First-principles data

We ran HSE06 hybrid DFT on HfNb2RuN4 in P3m1 and found that its calculated band gap is 0.00 eV.
We ran HSE06 hybrid DFT on Zr2Fe2Al in Immm (uniaxial strain ε = -3% along [100]) and found that its calculated band gap is 0.00 eV.
When AlInGaBSb2As2 in Pm is calculated with HSE06 hybrid DFT, the calculated band gap is 0.21 eV.
We ran TPSS on GaAl4N5 in I4/m and found that its calculated band gap is 3.65 eV.
We ran HSE06 hybrid DFT on SnFe2I6 in C2/m and found that its calculated band gap is 2.33 eV.
We ran MS2 on SrHfP2 in R-3m and found that its calculated band gap is 0.00 eV.
When greenockite (cadmium sulfide) (biaxially strained by +1.5% in the (11-20) plane) is calculated with B3PW91, the calculated band gap is 2.19 eV. Experimentally, unstrained CdS (P63mc) has a band gap of 2.4 eV (bulk).
We ran DFT-LDA on PtAg in P-3m1 and found that its calculated band gap is 0.00 eV.
When Cd3Zn2Se4Te in Cm (P = 6 GPa) is calculated with HSE06 hybrid DFT, the calculated band gap is 1.79 eV.
When W2TiSiC4 in P3m1 (biaxially strained by +1% in the (0001) plane) is calculated with r2SCAN meta-GGA, the calculated band gap is 0.00 eV.
We ran WC on SrLaPt2P2 in P-3m1 and found that its calculated band gap is 0.00 eV.
We ran r²SCAN0 on GaAlBAs3 in P3m1 (at 5 GPa) and found that its calculated band gap is 2.09 eV.
We ran r2SCAN meta-GGA on AgNiZn2 in P4/mmm and found that its calculated band gap is 0.00 eV.
We ran HSE12 on Y2AsN in P4/mmm and found that its calculated band gap is 0.00 eV.
We ran PBEsol+DMFT on Y3RuNi2 in P4/mmm and found that its calculated band gap is 0.00 eV.
When BaMgC4 in Cmmm (cell parameters taken from CaMgC4) is calculated with HSE12, the calculated band gap is 1.90 eV.